the N-decorated interface (3.3 N/nm²) between two Si-terminated fluorite CoSi<sub>2</sub>(111) crystals (listed from the bottom up, close-packed rows parallel, the two leads aligned) was studied in LAK + Landauer transport (remark: the same calculation in r2SCAN missed its lab check on sharp joins of pure metals; an idealized interface; may not be converged; a lower structure may exist), where its specific resistance (resistance × area) equals 1.45 fΩ m², its ⟨R⟩, average electron reflection probability equals 54.3 % and its Landauer conductance per unit cross-sectional area equals 0.3750 ×10¹⁵ S/m².
Within RPBE//r2SCAN+rVV10, the removal of one surface atom as H2O(g) on initially bare monoclinic ZrO2(-111), after adsorbing 3.0 HBr per nm² (1.33 nm² cell) (remark: not checked against measurements; a rebuilt layer, which a real surface needn't reach; an upper bound) is found to have an energy of removal at the most favourable site found, using surface ligands where any are needed of 0.72 eV.
Within harmonic transition-state theory on rev-vdW-DF2, the elementary step CHCHCHCHC* + O* → CCHCHCHC* + OH* on Co(0001) (remark: this method missed its lab check on barriers; the program warned about an electronic state) is found to have a log₁₀(k<sub>1</sub>/s⁻¹), forward step, per site with θ = 1 for each adsorbed reactant, T = 200 °C of 3.0, a log₁₀(k<sub>1</sub>/s⁻¹), forward step, per site with θ = 1 for each adsorbed reactant, T = 300 °C of 4.8, a log₁₀(k<sub>1</sub>/s⁻¹), forward step, per site with θ = 1 for each adsorbed reactant, T = 400 °C of 6.1 and a base-10 logarithm of the per-site reverse rate constant in s⁻¹ at 300 °C and unit coverages of 4.1.
The reaction aniline → NHPh* + H* (by N-H scission, opening one of the surface's Si-O bonds) on methylated a-SiO<sub>2</sub> representing SiOCH, with surface densities of 2.8 nm⁻² for Si-CH<sub>3</sub> and 1.4 nm⁻² for OH (1.45 nm² cell, gas at 10 Pa) was studied in transition-state theory on rev-vdW-DF2//r2SCAN+rVV10 (remark: this method missed its lab check on sticking probabilities; one patch of a glass that a learned potential made; the slab may have a lower form), where its k<sub>B</sub> T² d ln k/dT for the reaction from the adsorbed state at 250 °C equals 1.46 eV, its log10 of the surface reaction rate constant relative to the adsorbed state, k in s⁻¹, T = 250 °C equals -1.9, its base-10 logarithm of the reverse rate coefficient in s⁻¹ at 250 °C equals 3.7 and its log10 of the site-normalized forward reaction rate in s⁻¹ at 250 °C, treating the reaction as irreversible equals -7.4.
atomic silicon adsorbed on the Si-terminated (110) surface of RhSi in the B20 structure (ideal cut, lowest-energy termination) was studied in RPBE (remark: not checked against measurements), where its 300 °C effective formation energy referred to the bulk crystal at stoichiometry equals 0.65 eV.
Within ωB97M-V//ωB97X-D3(BJ), gaseous WCl(NH2)⁺ (cation of: amidochlorotungsten) is found to have a spin degeneracy of the electronic ground state of 4.
Within HSE06 on r2SCAN geometries, a Ga atom (bonded to 4 O; 3.25 Å from the defect) at interstitial H (charge -1; as a hydroxyl; nearest metals Zn at 2.4 Å, Zn at 2.4 Å, Zn at 2.4 Å, Ga at 2.9 Å and Zn at 2.9 Å) in amorphous Ga-Zn mixed oxide with a molar Ga-to-Zn ratio of 1:5 (remark: such values missed their lab check; a learned potential made the glass; metals trap two of the electrons, and in HSE06 such forms are almost never as stable as charge +1) is found to have a ⁷¹Ga QCC (C_Q) of 11.0 MHz.
Butyltrihydroxysilane adsorbed on amorphous Al2O3 with 7.2 OH per nm² (1.11 nm² cell, gas at 10 Pa) was studied in transition-state theory on r2SCAN+rVV10 (remark: not checked against measurements; one patch of a glass that a learned potential made; the slab has a lower form), where its log10 of the fractional coverage of physisorbed or chemisorbed intact molecules in equilibrium with the gas at 250 °C, not counting reactions equals 0.0.
Within ωB97X-D3(BJ), gaseous Pt(cyclo[C(CH2)CHCHCHCH])(CH3)3 is found to have a dipole moment of 1.18 D.
the aqueous cleavage of the Si-N bond of Si(NHSiH3)2(OH)-NHSiH3 (a cluster model of silicon nitride) by two HF (3 further explicit waters, etchant at 1 mol/L, its parts already together, associative path) was studied in LC-ωPBE-D3(BJ)/SMD//B3LYP-D4 (remark: this method missed its lab check; ωB97M-V's Si-N barriers are far below those from measured etch rates), where its ΔG‡ at 25 °C (maximum rise in G from the reactants or any prior minimum) equals 47.1 kJ/mol and its decadic logarithm of the Eyring–Polanyi rate per bond in s⁻¹ at 25 °C with the pre-formed etchant complex at 1 mol dm⁻³ equals 4.6.
Within r2SCAN, S in place of Mo at the MoSi<sub>2</sub>(110) (tetragonal) / TiN(111) (Ti-terminated) coincidence interface (one solute atom per 0.71 nm², matched at 4:9 surface cells, rotated by 0.1°, TiN strained by 0.9% and 0.6%) (remark: this method missed its lab check; an idealized interface, with no sites tried inside the TiN; the conductor would break within itself first) is found to have a Rice-Wang embrittlement energy per solute atom, signed negative for embrittlers and positive for cohesion enhancers, solute ending up on the TiN fracture surface of -4.21 eV and a change in interfacial work of separation ΔW<sub>sep</sub> per area, solute on the TiN side after fracture of -0.95 J/m².
the gas-phase ion-pair formation e⁻ + TiCl2(OMe)2 → TiCl(OMe)2⁺ + Cl⁻ + e⁻ was studied in B2GP-PLYP-D3(BJ)//ωB97X-D3(BJ) (remark: not checked against measurements), where its thermochemical reaction threshold ΔE(0 K) equals 7.91 eV.
Pca2₁ ZrO<sub>2</sub> with 3.12% Ca on cation sites, compensated by vacancies on 1.56% of O sites ((001) film at +1% biaxial strain, one quasi-random Zr31CaO63 cell, single domain, axis 1 the long one and 3 along the polarization as counted from fluorite) was studied in r2SCAN+rVV10 (remark: not checked against measurements), where its elastic modulus C11 equals 316 GPa, its elastic modulus C22 equals 363 GPa, its elastic modulus C33 equals 354 GPa, its elastic modulus C23 equals 115 GPa, its elastic modulus C13 equals 96 GPa and its elastic modulus C12 equals 114 GPa.
Within HSE06, the point defect Zn<sub>Be</sub> in wurtzite BeO (charge -2) is found to have a minimum principal value of the onsite force-constant tensor Φ<sub>ii</sub> of the zinc atom of 10.6 eV/Å², an on-site IFC of Zn (intermediate axis) of 12.2 eV/Å² and an on-site IFC of Zn (stiffest axis) of 19.7 eV/Å².
Ge-doped t-ZrO<sub>2</sub> (P42/nmc, 6.25% Ge on cation sites) (clamped to the polar phase's (111) plane at 0% biaxial strain, in its own lowest orientation, one quasi-random Zr30Ge2O64 cell) was studied in r2SCAN (remark: the same calculation in r2SCAN+rVV10 missed its lab check), where its energy above the polar Pca2_1 film equals -12.3 meV per formula unit.
Within optB88-vdW//rev-vdW-DF2, the reaction Rh(chd)* + O* → Rh(cyclo[CH2CHCHCHCHCH])* + OH* on Rh(211) (chd: 1,3-cyclohexadiene) (remark: the same calculation in rev-vdW-DF2 missed its lab check) is found to have an energy barrier measured from the isolated adsorbed reactants of 1.26 eV.